First-principles data

r2SCAN+rVV10 gives SOCl$_2$/W(110), clean surface (coverage 0.88 per nm², reacted: split into S (on W), O (on W) and 2 × Cl (on W), 1 S-O and 2 S-Cl bonds opened) (remark: this method missed its lab check) an E$_{ads}$ for reactive adsorption from the gas phase (negative if exothermic) of -12.04 eV.
rev-vdW-DF2 predicts that one ruthenium atom incorporated in gamma-phase TiAl at the aluminum lattice site 2.7 Å below the (110) surface terminated by aluminum (indices of the four-atom cell) has a vertical position of Ru above the clean surface's outermost atoms of -2.78 Å, an off-site displacement of Ru of 0.05 Å, a d$_{min}$(Ru–Al) of 2.74 Å, a d$_{min}$(Ru–Ti) of 2.77 Å, a Bader charge of the ruthenium atom of -2.22 e and a largest host-lattice atomic displacement u$_{max}$ of 0.07 Å.
r²SCAN gives a Ga atom (bonded to 5 O; to 4 O without the defect; 2.39 Å from the defect) at interstitial H (charge -1; as a hydroxyl; nearest metals Ga at 2.4 Å, In at 2.5 Å, In at 2.8 Å, In at 3.2 Å and Zn at 3.3 Å) in amorphous phase of InGaZnO$_4$ (3 K/ps quench) (remark: not checked against measurements; a learned potential made the glass; it may ionize in a larger cell; metals trap two of the electrons, and in HSE06 such forms are almost never as stable as charge +1; includes a lasting rearrangement of the glass; without the cell's charged background, about 0.2 eV higher per unit of positive charge; with the core hole its sign may differ) an initial-state contribution to the Ga 1s binding energy shift from the average over Ga atoms in the defect-free film of -0.10 eV and an initial-state Ga 1s core-level binding energy shift relative to the same atom in the defect-free structure of -0.11 eV.
PBEsol with a finer k-mesh on r2SCAN+rVV10 geometries predicts that a Pca2_1 Hf$_{0.5}$Zr$_{0.5}$O$_2$(001) ferroelectric capacitor with Si-terminated MoSi$_2$(001) electrodes under short-circuit boundary conditions (8 cation planes thick, ordered alloy, tetragonal MoSi2 strained to fit the film, abrupt single-domain model, polarization counted from cubic fluorite, polarized from bottom to top, with one O moved from the film's outermost layer into the electrode at the top interface, one per 53 Å², neutral cell) (remark: not checked against measurements; an unfinished lab check has two electrodes in the wrong order) has an O transfer energy from the film into the electrode of 3.86 eV.